Task: estimate the DFT-HSE06 result for Hf(In)-V(O) in bixbyite indium oxide (In site type: 6 × O at mean 2.19 Å, spin polarization 0 μB at q = +3 and 1 μB at q = +2) (remark: the pair isn't bound at some charges; the host also self-traps holes; such values missed their lab check).
Answer: free-to-bound emission linewidth at 0 K (hole capture in charge state +2) 0.41 eV

Q: What does LAK ΔSCF on r2SCAN geometries give for a Ga atom (with a share of the trapped electrons; neighbours O at 1.91, 1.97 and 1.97 Å; nearest metal Zn at 2.44 Å; 1.59 Å from the defect) at an O vacancy (charge 0; the missing O was bonded to 1 Ga and 3 Zn; nearest metals Ga at 1.6 Å, Zn at 1.7 Å, Zn at 2.6 Å, Zn at 2.8 Å and Ga at 3.2 Å) in amorphous Ga-Zn oxide (Ga:Zn = 1:5) (remark: not checked against measurements; a learned potential made the glass)?
A: The gallium 2p core-level binding energy minus its mean value in the film without defects is -0.35 eV.

Task: estimate the r2SCAN+rVV10 result for the reaction ZnEt2 → ZnEt* + Et* (dissociative adsorption) on bare Cu2O(111) (A_cell = 1.24 nm²) (remark: the reference surface relaxed to a lower form; charges from the smooth valence density).
Answer: combined Bader charge of the gas-phase-derived atoms at the saddle point 0.24 e and total atomic charge from Bader analysis of the atoms that came from the gas, products adsorbed 0.30 e

Task: estimate the HSE06 ΔSCF on r2SCAN+rVV10 geometries result for a C atom (bonded to 3 H and O) of intact adsorbed MeOH on bare GaN (10-10) substrate (surface concentration Γ = 1.01 nm⁻²) (remark: not checked against measurements; at best metastable, as a reacted form is lower).
Answer: C 1s BE shift referenced to C with 3 H and one O as bonded neighbours in methanol vapour -0.30 eV